Relaxed structures from a DFT study of a Si dangling bond (backed by three C) near the interface of SiO2 on the polar faces of 4H-SiC (model 3)

They can include metastable forms and reference structures, such as a clean host or a free molecule. Learned potentials proposed many of the starting structures, and made any amorphous part.

A reaction's end (C91H10NO62Si119, net moment 1 μB), relaxed in r2SCAN:
283
Lattice="11.0972 0 0 -0.4268 11.089 0 -0.2774 0.1456 26.3739" pbc="T T T"
C 4.125 4.501 0.598
C 3.275 7.489 0.58
C 0.038 0.057 0.735
C 8.033 0.792 0.66
C 5.03 1.53 0.686
C 1.959 2.189 0.739
C 10.13 3.017 0.716
C 7.136 3.768 0.668
C 1.155 5.226 0.732
C 6.313 6.713 0.748
C 5.51 9.65 0.665
C 9.298 5.971 0.782
C 0.333 8.178 0.779
C 8.511 8.988 0.81
C 2.416 10.414 0.829
Si 3.716 2.756 1.225
Si 9.773 1.268 1.263
Si 6.738 2.031 1.299
Si 0.727 3.503 1.323
Si 8.85 4.247 1.311
Si 5.851 4.986 1.296
Si 2.866 5.744 1.256
Si 8.03 7.209 1.333
Si 5.014 7.946 1.291
Si 4.189 10.889 1.271
Si -0.104 6.461 1.357
Si 2.029 8.662 1.364
Si 10.23 9.451 1.396
Si 7.175 10.189 1.359
Si 1.625 0.549 1.608
C 9.73 1.28 3.188
C 6.727 2.025 3.188
C 3.722 2.765 3.153
C 0.747 3.503 3.217
C 8.855 4.241 3.205
C 5.86 4.985 3.184
C 2.885 5.735 3.167
C -0.097 6.464 3.24
C 8.017 7.221 3.218
C 5.01 7.945 3.187
C 2.039 8.67 3.25
C 7.165 10.167 3.23
C 4.169 10.892 3.187
C 10.177 9.43 3.272
C 1.614 0.547 3.398
Si 6.301 0.302 3.839
Si 8.44 2.513 3.827
Si 5.437 3.26 3.809
Si 2.458 4.005 3.817
Si 7.577 5.48 3.828
Si 4.584 6.22 3.821
Si 6.724 8.436 3.839
Si 3.344 1.052 3.875
Si 0.311 1.797 3.895
Si 10.565 4.74 3.851
Si 1.61 6.948 3.862
Si 9.726 7.7 3.87
Si 3.743 9.173 3.851
Si 0.767 9.89 3.936
Si 8.88 10.657 3.863
C 6.301 0.298 5.732
C 8.437 2.516 5.726
C 5.442 3.26 5.709
C 2.462 4.004 5.722
C 10.572 4.744 5.745
C 7.578 5.48 5.724
C 4.587 6.221 5.718
C 6.722 8.432 5.733
C 3.739 9.178 5.746
C 3.329 1.049 5.761
C 0.32 1.791 5.775
C 1.611 6.955 5.755
C 9.72 7.699 5.761
C 0.761 9.905 5.809
C 8.869 10.652 5.756
Si 6.724 2.027 6.343
Si 5.866 4.988 6.341
Si 1.611 0.557 6.397
Si 9.713 1.289 6.377
Si 3.742 2.778 6.361
Si 0.758 3.518 6.377
Si 8.864 4.248 6.35
Si 2.888 5.725 6.367
Si -0.096 6.469 6.383
Si 8.008 7.205 6.362
Si 5.014 7.941 6.363
Si 2.041 8.673 6.403
Si 10.143 9.419 6.407
Si 7.157 10.153 6.364
Si 4.171 10.898 6.376
C 6.721 2.024 8.226
C 3.733 2.777 8.243
C 8.871 4.254 8.232
C 5.863 4.989 8.226
C 8.013 7.207 8.247
C 1.605 0.558 8.291
C 9.716 1.285 8.253
C 0.761 3.517 8.265
C 2.884 5.729 8.258
C -0.09 6.479 8.274
C 5.009 7.939 8.251
C 2.034 8.679 8.293
C 10.144 9.424 8.297
C 7.156 10.145 8.252
C 4.162 10.896 8.258
Si 7.156 3.759 8.831
Si 10.988 0.062 8.928
Si 8.008 0.787 8.858
Si 5.003 1.541 8.866
Si 2.04 2.287 8.914
Si 10.146 3.009 8.87
Si 4.153 4.494 8.882
Si 1.182 5.242 8.907
Si 9.299 5.985 8.88
Si 6.305 6.716 8.862
Si 3.306 7.443 8.918
Si 0.328 8.201 8.944
Si 8.442 8.92 8.919
Si 5.444 9.661 8.88
Si 2.456 10.406 8.912
C 8.001 0.777 10.732
C 7.16 3.762 10.695
C 6.311 6.72 10.736
C 10.98 0.07 10.837
C 4.993 1.541 10.751
C 2.042 2.293 10.823
C 10.146 3.001 10.75
C 4.144 4.494 10.775
C 1.176 5.246 10.803
C 9.316 5.991 10.766
C 3.296 7.44 10.83
C 8.45 8.913 10.834
C 5.439 9.656 10.766
C 2.451 10.412 10.807
C 0.333 8.217 10.866
Si 6.72 2.03 11.28
Si 8.879 4.256 11.31
Si 5.871 4.993 11.303
Si 1.601 0.564 11.437
Si 9.667 1.301 11.421
Si 0.738 3.524 11.409
Si 8.02 7.167 11.439
Si 5.021 7.923 11.389
Si 7.15 10.146 11.386
Si 4.167 10.897 11.385
Si 3.758 2.786 11.462
Si 2.869 5.707 11.47
Si -0.088 6.487 11.468
Si 2.044 8.703 11.491
Si 10.142 9.439 11.526
C 6.715 2.011 13.091
C 8.904 4.271 13.134
C 5.853 4.997 13.121
C 1.604 0.599 13.324
C 9.613 1.318 13.348
C 0.709 3.529 13.293
C 5.024 7.894 13.268
C 7.133 10.126 13.266
C 4.184 10.894 13.268
C 3.79 2.792 13.445
C 2.867 5.686 13.434
C -0.05 6.491 13.381
C 8.011 7.12 13.358
C 2.075 8.733 13.431
C 10.148 9.482 13.489
Si 6.311 0.349 13.766
Si 0.239 1.808 13.842
Si 6.737 8.364 13.843
Si 3.358 1.036 13.913
Si 8.282 2.67 13.858
Si 5.645 3.312 13.888
Si 10.514 4.773 13.889
Si 7.531 5.282 13.879
Si 4.632 6.149 13.864
Si 2.389 3.926 14.038
Si 1.652 7.003 14.033
Si 9.712 7.688 14.014
Si 3.848 9.174 13.958
Si 8.77 10.687 13.993
Si 0.801 10.005 14.07
C 7.16 3.741 15.109
O 6.396 0.579 15.388
O 3.431 0.858 15.539
O 0.099 1.872 15.46
O 10.21 4.82 15.525
O 4.853 5.952 15.481
O 6.703 8.277 15.478
O 4.216 9.162 15.597
O 8.424 10.758 15.63
O 2.057 3.649 15.678
O 1.8 7.203 15.675
O 1.018 10.26 15.725
H 7.166 3.735 16.195
Si 7.066 11.153 16.449
Si 1.027 2.655 16.522
Si 5.535 8.767 16.492
Si 2.416 0.18 16.596
N 9.755 8.466 16.572
H 10.026 9.435 16.684
H 8.773 8.381 16.803
Si 10.521 4.878 17.105
Si 4.717 6.056 17.077
Si 1.879 6.754 17.224
H 10.282 7.909 17.228
O 1.718 1.455 17.344
O 6.291 9.974 17.278
O 7.864 1.244 17.469
O 0.024 3.435 17.526
O 0.585 5.892 17.491
O 3.185 5.868 17.508
O 5.206 7.551 17.508
O 5.525 4.879 17.813
O 2.738 10.536 17.815
O 9.336 5.486 18.04
O 1.825 7.856 18.411
Si 7.586 1.683 18.978
O 7.035 3.199 19.057
Si 5.716 4.117 19.225
Si 2.59 10.526 19.428
Si 9.639 6.232 19.477
O 10.529 7.612 19.464
O 4.458 3.181 19.634
O 6.518 0.686 19.698
Si 0.931 8.209 19.73
O 8.989 1.606 19.785
O 1.161 9.824 19.832
O 3.833 9.6 19.927
O 8.188 6.647 20.031
O 3.076 0.93 20.069
O 10.438 5.129 20.367
O 5.957 5.235 20.366
O 5.912 7.89 20.505
Si 3.846 2.18 20.768
Si 6.775 6.557 20.804
Si 4.789 8.929 21.046
O 1.39 7.621 21.174
Si 6.274 0.603 21.313
Si 9.053 1.678 21.394
O 5.029 1.556 21.686
O 2.909 3.036 21.76
Si 10.359 4.472 21.843
O 5.572 10.163 21.765
O 9.411 3.171 21.853
O 10.131 0.644 21.993
O 7.606 1.224 21.991
O 2.792 5.68 22.098
O 3.847 8.096 22.05
Si 2.49 7.26 22.307
O 7.105 6.4 22.384
O 0.691 4.124 22.48
Si 2.295 4.238 22.641
O 9.642 5.566 22.768
O 8.744 9.632 23.25
Si 8.259 6.002 23.435
Si 9.507 11.052 23.439
O 2.024 7.596 23.858
O -0.12 11.018 24.105
O 2.715 4.179 24.218
O 8.677 7.28 24.312
Si 8.062 8.742 24.419
O 9.035 0.832 24.454
O 7.778 4.911 24.494
O 6.456 8.618 24.514
O 5.287 4.136 24.6
O 7.149 2.432 24.654
O 3.965 9.114 24.676
O 5.966 11.105 24.654
O 4.083 6.407 24.75
Si 3.175 7.734 25.05
Si 3.925 4.825 25.109
Si 7.598 0.993 25.182
Si 6.764 3.878 25.192
Si 5.39 9.677 25.184
Si 0.826 0.394 25.555
O 1.365 1.969 25.692
O 8.543 9.446 25.784
O 1.749 10.549 25.777
H 4.759 1.658 25.961
H 9.885 3.186 25.991
H 0.824 5.367 26.007
H 6.054 6.857 26.027
H 9.057 6.131 26.067
H 0.055 8.335 26.055

A reaction's end (C91H10NO62Si119, net moment 1 μB), relaxed in r2SCAN:
283
Lattice="11.0972 0 0 -0.4268 11.089 0 -0.2774 0.1456 26.3739" pbc="T T T"
C 4.124 4.517 0.604
C 3.273 7.505 0.589
C 0.038 0.073 0.747
C 8.032 0.809 0.67
C 5.029 1.546 0.697
C 10.129 3.033 0.728
C 7.136 3.784 0.677
C 1.154 5.242 0.743
C 5.509 9.665 0.674
C 1.959 2.205 0.751
C 9.298 5.988 0.792
C 6.312 6.729 0.758
C 0.333 8.194 0.791
C 8.51 9.004 0.819
C 2.416 10.43 0.841
Si 3.716 2.773 1.235
Si 9.772 1.285 1.274
Si 6.737 2.048 1.31
Si 0.726 3.519 1.336
Si 8.849 4.263 1.323
Si 5.85 5.002 1.305
Si 2.865 5.76 1.266
Si 8.029 7.224 1.343
Si 5.013 7.961 1.301
Si 4.189 10.905 1.281
Si -0.104 6.477 1.369
Si 2.029 8.678 1.375
Si 10.229 9.466 1.407
Si 7.174 10.205 1.369
Si 1.625 0.565 1.62
C 9.729 1.297 3.199
C 6.727 2.043 3.198
C 3.722 2.782 3.165
C 0.746 3.519 3.229
C 8.854 4.257 3.216
C 5.859 5.001 3.194
C 2.884 5.75 3.179
C 8.016 7.237 3.229
C 5.009 7.961 3.197
C 7.165 10.184 3.24
C 4.169 10.908 3.197
C -0.097 6.479 3.252
C 2.04 8.685 3.261
C 10.177 9.446 3.283
C 1.614 0.564 3.409
Si 6.3 0.32 3.848
Si 8.439 2.53 3.839
Si 5.436 3.277 3.822
Si 2.458 4.021 3.831
Si 7.576 5.495 3.84
Si 4.583 6.235 3.834
Si 6.723 8.452 3.849
Si 3.344 1.069 3.886
Si 0.311 1.814 3.908
Si 10.565 4.756 3.864
Si 1.611 6.963 3.875
Si 9.726 7.716 3.881
Si 3.743 9.189 3.862
Si 0.769 9.906 3.945
Si 8.88 10.674 3.873
C 6.3 0.317 5.741
C 8.437 2.533 5.737
C 5.442 3.277 5.722
C 2.461 4.02 5.737
C 7.577 5.495 5.737
C 4.587 6.236 5.732
C 6.722 8.447 5.743
C 3.33 1.067 5.773
C 0.322 1.809 5.788
C 10.572 4.759 5.759
C 1.612 6.969 5.769
C 9.72 7.714 5.772
C 3.741 9.193 5.757
C 0.764 9.922 5.817
C 8.87 10.669 5.765
Si 1.613 0.574 6.408
Si 9.714 1.307 6.388
Si 6.723 2.045 6.356
Si 3.742 2.796 6.377
Si 0.756 3.534 6.394
Si 8.863 4.263 6.365
Si 5.866 5.003 6.358
Si 2.889 5.739 6.385
Si -0.096 6.484 6.396
Si 8.008 7.219 6.374
Si 5.015 7.955 6.376
Si 2.043 8.689 6.413
Si 10.146 9.436 6.411
Si 7.155 10.171 6.369
Si 4.172 10.915 6.386
C 6.72 2.043 8.239
C 8.87 4.268 8.247
C 5.864 5.004 8.245
C 1.608 0.576 8.301
C 9.718 1.305 8.264
C 3.734 2.796 8.261
C 0.759 3.534 8.287
C 2.885 5.741 8.279
C -0.091 6.493 8.288
C 8.014 7.222 8.258
C 5.011 7.951 8.265
C 2.037 8.693 8.303
C 10.15 9.442 8.298
C 7.154 10.164 8.251
C 4.162 10.911 8.267
Si 10.991 0.081 8.93
Si 8.008 0.805 8.863
Si 5.002 1.557 8.878
Si 2.04 2.305 8.93
Si 10.141 3.029 8.897
Si 7.157 3.778 8.857
Si 4.159 4.51 8.911
Si 1.181 5.259 8.927
Si 9.298 5.994 8.897
Si 6.307 6.728 8.882
Si 3.307 7.457 8.931
Si 0.33 8.215 8.947
Si 8.444 8.944 8.908
Si 5.445 9.676 8.886
Si 2.458 10.421 8.922
C 8.002 0.794 10.73
C 7.161 3.779 10.722
C -0.112 0.092 10.84
C 4.989 1.552 10.758
C 2.042 2.311 10.838
C 10.138 3.023 10.783
C 4.155 4.512 10.812
C 1.175 5.262 10.832
C 9.313 5.998 10.784
C 6.315 6.73 10.76
C 3.296 7.451 10.843
C 8.457 8.942 10.802
C 5.441 9.668 10.77
C 2.452 10.423 10.819
C 0.335 8.228 10.872
Si 6.718 2.042 11.285
Si 1.605 0.581 11.445
Si 9.662 1.315 11.434
Si 0.734 3.535 11.433
Si 8.863 4.272 11.381
Si 5.89 5.004 11.373
Si 8.023 7.2 11.425
Si 5.024 7.935 11.398
Si 7.156 10.164 11.374
Si 4.17 10.909 11.394
Si 3.76 2.798 11.486
Si 2.873 5.72 11.495
Si -0.095 6.495 11.469
Si 2.049 8.713 11.501
Si 10.145 9.465 11.49
C 6.708 2.009 13.081
C 8.888 4.273 13.215
C 5.872 4.997 13.197
C 7.136 10.144 13.248
C 1.604 0.608 13.332
C 0.709 3.541 13.317
C 8.038 7.2 13.292
C 5.027 7.901 13.272
C 4.186 10.897 13.279
C 9.612 1.314 13.356
C -0.076 6.515 13.416
C 2.081 8.736 13.449
C 3.785 2.791 13.459
C 2.859 5.697 13.462
C 10.162 9.49 13.477
Si 6.321 0.355 13.762
Si 6.746 8.384 13.811
Si 3.36 1.04 13.921
Si 0.231 1.814 13.853
Si 8.254 2.651 13.907
Si 5.653 3.288 13.935
Si 10.503 4.771 13.918
Si 4.64 6.153 13.881
Si 9.684 7.726 13.879
Si 3.861 9.178 13.971
Si 8.771 10.689 13.974
Si 2.392 3.925 14.06
Si 7.533 5.277 14.106
Si 1.649 7.011 14.057
Si 0.814 10.017 14.064
C 7.112 3.549 15.174
O 6.441 0.514 15.388
O 3.417 0.834 15.546
O 0.086 1.875 15.471
O 4.806 5.981 15.501
O 6.723 8.292 15.453
O 10.29 4.875 15.572
O 4.226 9.145 15.612
O 8.469 10.634 15.637
O 2.057 3.637 15.704
O 1.709 7.193 15.718
O 0.995 10.237 15.728
N 9.543 7.79 15.767
H 9.121 8.685 16.039
H 8.928 7.04 16.099
H 10.447 7.71 16.231
H 7.133 3.602 16.254
Si 1.025 2.636 16.536
Si 5.561 8.756 16.49
Si 7.112 11.103 16.45
Si 2.401 0.157 16.6
Si 4.738 6.062 17.093
Si 10.558 4.858 17.159
Si 1.889 6.75 17.271
O 6.327 9.945 17.295
O 1.704 1.429 17.352
O 7.936 1.187 17.466
O 3.209 5.893 17.546
O 5.257 7.545 17.519
O 0.022 3.402 17.559
O 0.625 5.854 17.592
O 5.544 4.875 17.808
O 2.732 10.521 17.816
O 9.349 5.516 18.035
O 1.83 7.878 18.428
Si 7.623 1.66 18.958
O 7.064 3.174 19.008
Si 5.754 4.101 19.207
O 10.515 7.67 19.423
Si 2.597 10.54 19.43
Si 9.643 6.281 19.471
O 4.491 3.176 19.625
O 6.547 0.678 19.689
Si 0.921 8.238 19.735
O 9.016 1.601 19.783
O 1.168 9.848 19.849
O 3.845 9.621 19.926
O 8.189 6.693 20.018
O 3.084 0.949 20.058
O 6.012 5.209 20.355
O 10.441 5.188 20.372
O 5.885 7.866 20.517
Si 3.867 2.189 20.761
Si 6.784 6.555 20.801
Si 4.788 8.936 21.049
O 1.359 7.633 21.181
Si 6.295 0.602 21.302
Si 9.066 1.695 21.391
O 5.043 1.546 21.674
O 2.942 3.062 21.751
O 9.418 3.198 21.824
Si 10.37 4.497 21.835
O 5.598 10.16 21.757
O 10.143 0.671 22.01
O 7.618 1.238 21.984
O 2.792 5.708 22.097
O 3.819 8.134 22.053
Si 2.472 7.285 22.311
O 7.125 6.396 22.378
O 0.706 4.131 22.451
Si 2.309 4.257 22.63
O 9.662 5.572 22.789
O 8.741 9.654 23.258
Si 8.272 6.01 23.442
Si 9.507 11.072 23.452
O 2.015 7.614 23.866
O -0.122 11.032 24.119
O 2.72 4.195 24.21
O 8.679 7.298 24.31
Si 8.062 8.758 24.425
O 9.034 0.853 24.465
O 7.786 4.923 24.504
O 6.455 8.631 24.523
O 5.291 4.162 24.607
O 7.141 2.447 24.663
O 3.964 9.129 24.684
O 5.968 11.118 24.662
O 4.075 6.425 24.756
Si 3.924 4.842 25.113
Si 3.169 7.752 25.057
Si 7.596 1.01 25.192
Si 6.765 3.896 25.201
Si 5.389 9.691 25.194
Si 0.825 0.409 25.567
O 1.365 1.985 25.703
O 8.543 9.458 25.792
O 1.749 10.565 25.789
H 4.758 1.675 25.972
H 9.885 3.204 26.003
H 0.823 5.382 26.018
H 6.054 6.873 26.037
H 9.058 6.147 26.078
H 0.056 8.35 26.067

A reaction's end (C91H10NO62Si119, net moment 1 μB), relaxed in r2SCAN:
283
Lattice="11.0972 0 0 -0.4268 11.089 0 -0.2774 0.1456 26.3739" pbc="T T T"
C 4.122 4.5 0.595
C 3.271 7.489 0.579
C 0.036 0.057 0.739
C 8.03 0.792 0.662
C 5.027 1.53 0.688
C 1.957 2.188 0.742
C 10.127 3.016 0.719
C 7.134 3.769 0.667
C 1.152 5.225 0.734
C 6.31 6.713 0.749
C 5.507 9.649 0.666
C 9.296 5.971 0.783
C 0.331 8.177 0.782
C 8.508 8.987 0.811
C 2.413 10.414 0.832
Si 3.714 2.756 1.225
Si 9.77 1.267 1.265
Si 6.736 2.031 1.299
Si 0.724 3.502 1.326
Si 8.847 4.247 1.312
Si 5.848 4.986 1.294
Si 2.864 5.743 1.255
Si 8.027 7.208 1.334
Si 5.01 7.945 1.291
Si 4.187 10.888 1.272
Si -0.107 6.46 1.358
Si 2.026 8.662 1.365
Si 10.227 9.45 1.397
Si 7.172 10.188 1.36
Si 1.623 0.548 1.611
C 9.728 1.279 3.191
C 6.725 2.025 3.189
C 3.72 2.764 3.155
C 0.745 3.502 3.22
C 8.853 4.24 3.207
C 5.857 4.984 3.185
C 2.882 5.733 3.168
C -0.099 6.463 3.242
C 8.014 7.22 3.22
C 5.007 7.944 3.189
C 7.163 10.166 3.232
C 4.167 10.891 3.189
C 2.037 8.669 3.253
C 10.175 9.429 3.275
C 1.612 0.546 3.401
Si 6.299 0.301 3.84
Si 8.437 2.512 3.829
Si 5.435 3.259 3.811
Si 2.457 4.004 3.819
Si 7.574 5.478 3.829
Si 4.581 6.218 3.823
Si 6.721 8.435 3.84
Si 3.342 1.051 3.877
Si 0.309 1.796 3.898
Si 10.563 4.739 3.852
Si 1.609 6.947 3.864
Si 9.724 7.699 3.871
Si 3.741 9.172 3.853
Si 0.765 9.889 3.938
Si 8.877 10.656 3.865
C 6.3 0.297 5.735
C 8.435 2.514 5.729
C 5.441 3.259 5.712
C 2.461 4.003 5.725
C 10.571 4.742 5.748
C 7.576 5.478 5.727
C 4.585 6.219 5.722
C 6.72 8.43 5.736
C 3.738 9.175 5.75
C 3.328 1.048 5.764
C 0.319 1.79 5.779
C 1.61 6.953 5.757
C 9.718 7.697 5.763
C 0.76 9.903 5.811
C 8.868 10.65 5.758
Si 6.722 2.025 6.345
Si 5.864 4.986 6.344
Si 1.61 0.555 6.4
Si 9.711 1.287 6.379
Si 3.74 2.776 6.364
Si 0.756 3.517 6.38
Si 8.862 4.246 6.352
Si 2.886 5.723 6.371
Si -0.097 6.467 6.385
Si 8.006 7.202 6.364
Si 5.013 7.938 6.367
Si 2.04 8.671 6.406
Si 10.142 9.417 6.408
Si 7.155 10.151 6.366
Si 4.17 10.896 6.379
C 6.719 2.021 8.229
C 3.732 2.775 8.247
C 8.87 4.25 8.235
C 5.861 4.987 8.232
C 8.012 7.205 8.249
C 1.604 0.556 8.294
C 9.715 1.282 8.255
C 0.76 3.516 8.271
C 2.881 5.726 8.263
C -0.092 6.477 8.276
C 5.009 7.935 8.257
C 2.034 8.676 8.296
C 10.144 9.421 8.3
C 7.155 10.142 8.255
C 4.161 10.893 8.261
Si 7.154 3.756 8.835
Si 10.988 0.06 8.929
Si 8.006 0.784 8.861
Si 5.002 1.539 8.87
Si 2.039 2.285 8.917
Si 10.145 3.006 8.873
Si 4.151 4.491 8.886
Si 1.178 5.242 8.913
Si 9.298 5.982 8.881
Si 6.307 6.714 8.868
Si 3.305 7.44 8.922
Si 0.328 8.197 8.946
Si 8.441 8.917 8.92
Si 5.443 9.659 8.884
Si 2.456 10.403 8.916
C 7.999 0.773 10.734
C 7.158 3.758 10.699
C 6.315 6.718 10.748
C 10.98 0.068 10.84
C 4.991 1.537 10.755
C 2.042 2.292 10.826
C 10.145 2.996 10.753
C 4.143 4.492 10.781
C 1.171 5.246 10.815
C 9.315 5.986 10.767
C 3.296 7.435 10.833
C 8.452 8.908 10.835
C 5.44 9.652 10.77
C 2.452 10.408 10.812
C 0.333 8.212 10.867
Si 6.719 2.025 11.285
Si 8.877 4.25 11.312
Si 5.871 4.989 11.31
Si 1.604 0.562 11.44
Si 9.664 1.297 11.425
Si 0.736 3.519 11.415
Si 8.022 7.162 11.442
Si 5.02 7.922 11.395
Si 7.151 10.141 11.389
Si 4.168 10.894 11.392
Si 3.757 2.783 11.469
Si 2.868 5.704 11.479
Si -0.092 6.483 11.473
Si 2.046 8.698 11.497
Si 10.147 9.441 11.517
C 6.713 2.006 13.095
C 8.903 4.262 13.135
C 5.852 4.995 13.128
C 1.605 0.595 13.323
C 0.705 3.525 13.296
C 5.024 7.889 13.27
C 7.136 10.118 13.265
C 4.186 10.89 13.276
C 9.61 1.309 13.35
C 2.861 5.682 13.438
C -0.075 6.501 13.398
C 8.031 7.12 13.37
C 2.077 8.726 13.436
C 3.789 2.789 13.452
C 10.154 9.472 13.478
Si 6.318 0.342 13.773
Si 0.237 1.801 13.843
Si 6.738 8.359 13.849
Si 3.358 1.032 13.919
Si 8.281 2.663 13.861
Si 5.645 3.309 13.895
Si 10.511 4.769 13.892
Si 7.534 5.274 13.881
Si 4.627 6.147 13.871
Si 2.384 3.921 14.048
Si 1.645 6.998 14.05
Si 9.712 7.71 14.048
Si 3.85 9.169 13.969
Si 8.774 10.674 13.993
Si 0.805 10 14.068
C 7.162 3.736 15.113
O 6.436 0.567 15.391
O 3.419 0.85 15.543
O 0.092 1.856 15.457
O 10.213 4.819 15.525
O 4.85 5.949 15.485
O 6.686 8.262 15.476
O 4.215 9.161 15.604
O 8.453 10.701 15.635
O 2.041 3.637 15.684
O 1.822 7.169 15.684
O 1.008 10.249 15.718
N 9.736 7.787 15.764
H 7.169 3.729 16.198
H 9.721 8.713 16.17
H 9.098 7.2 16.284
Si 1.007 2.641 16.527
Si 5.536 8.762 16.5
Si 7.1 11.122 16.455
Si 2.4 0.169 16.597
Si 10.531 4.877 17.108
Si 4.721 6.055 17.084
Si 1.878 6.741 17.24
O 1.703 1.444 17.347
O 6.297 9.965 17.284
O 7.904 1.22 17.464
O -0.018 3.407 17.518
O 0.633 5.82 17.535
O 3.199 5.87 17.53
O 5.213 7.547 17.517
O 5.544 4.876 17.802
O 2.733 10.531 17.81
O 9.335 5.507 18.016
H 10.036 10.468 18.049
O 1.827 7.857 18.41
Si 7.61 1.674 18.966
O 7.055 3.189 19.029
Si 5.738 4.11 19.21
Si 9.637 6.268 19.448
O 10.514 7.649 19.428
Si 2.595 10.532 19.424
O 4.479 3.175 19.618
O 6.538 0.684 19.69
Si 0.92 8.22 19.714
O 9.008 1.604 19.782
O 1.17 9.831 19.839
O 3.847 9.616 19.916
O 8.182 6.671 20.007
O 3.081 0.939 20.059
O 5.981 5.222 20.355
O 10.427 5.165 20.351
O 5.896 7.878 20.511
Si 3.86 2.184 20.755
Si 6.78 6.557 20.793
Si 4.788 8.937 21.042
O 1.368 7.62 21.163
Si 6.288 0.604 21.303
Si 9.063 1.689 21.39
O 5.039 1.554 21.673
O 2.931 3.053 21.745
O 9.422 3.187 21.834
Si 10.365 4.492 21.82
O 5.587 10.164 21.758
O 10.137 0.656 22.001
O 7.615 1.234 21.985
O 3.824 8.127 22.045
O 2.804 5.699 22.09
Si 2.477 7.275 22.294
O 0.703 4.139 22.442
O 7.119 6.395 22.372
Si 2.306 4.253 22.62
O 9.656 5.571 22.771
O 8.74 9.637 23.251
Si 8.268 6 23.429
Si 9.504 11.056 23.442
O 2.017 7.6 23.852
O -0.124 11.016 24.11
O 2.715 4.186 24.203
O 8.673 7.28 24.311
Si 8.059 8.742 24.418
O 9.033 0.836 24.459
O 7.785 4.906 24.487
O 6.452 8.617 24.516
O 5.288 4.146 24.598
O 7.139 2.431 24.656
O 3.961 9.117 24.678
O 5.964 11.104 24.656
O 4.078 6.411 24.75
Si 3.168 7.737 25.044
Si 3.922 4.828 25.102
Si 7.595 0.994 25.183
Si 6.764 3.881 25.188
Si 5.387 9.677 25.185
Si 0.823 0.394 25.557
O 1.363 1.968 25.695
O 8.54 9.444 25.785
O 1.747 10.55 25.781
H 4.757 1.658 25.963
H 9.883 3.186 25.994
H 0.82 5.365 26.009
H 6.052 6.858 26.028
H 9.054 6.132 26.069
H 0.053 8.334 26.058
